Calculated properties

r²SCAN+rVV10 predicts that Hg(OH)F (space group P2$_{1}$2$_{1}$2$_{1}$) has a formation energy of -1.17 eV atom⁻¹. r²SCAN-L gives TiRh$_{3}$Ga$_{2}$ (space group P4/nmm) a formation energy of -0.79 eV atom⁻¹. r²SCAN predicts that NiPd$_{4}$Pt$_{2}$ (space group I4/mmm) has a formation energy of -0.07 eV atom⁻¹. HSEsol gives Zn30OTe24S5 (space group Cm) a formation energy of -0.63 eV atom⁻¹. HSE predicts that trirutile MnSb$_{2}$O$_{6}$ has a formation energy of -1.55 eV atom⁻¹. r²SCAN gives SrLa$_{7}$GaAl$_{7}$O$_{24}$ (space group R3) a formation energy of -3.45 eV atom⁻¹. r²SCAN+rVV10 gives GeSi3 (space group P-3m1) a formation energy of 0.01 eV atom⁻¹. r²SCAN predicts that Mn2ZrO6 (space group Pbcn) has a formation energy of -2.57 eV atom⁻¹. r²SCAN+U+rVV10 predicts that TiF4 (space group I41/a) has a formation energy of -3.57 eV atom⁻¹. When TiF4 (amorphous) is measured, the formation enthalpy is -1649 kJ/mol. r²SCAN+rVV10 gives NaSc2Zr2C3Cl2 (space group R-3m) a formation energy of -1.41 eV atom⁻¹. r²SCAN+U+rVV10 gives Rb$_{2}$TiF$_{6}$ (space group P$\bar{3}$m1) a formation energy of -3.53 eV atom⁻¹. r²SCAN gives MnCo$_{4}$Ga$_{3}$ (space group Pmmm) a formation energy of -0.20 eV atom⁻¹.